DFT results

single CuInP2S6-type layer of AgBiP2S6, relaxed from a polar start, dipole up / r2SCAN (remark: the same calculation in r2SCAN+rVV10 missed its lab check; it has no polar well) / mobile-cation height above the midplane: 0.002 Å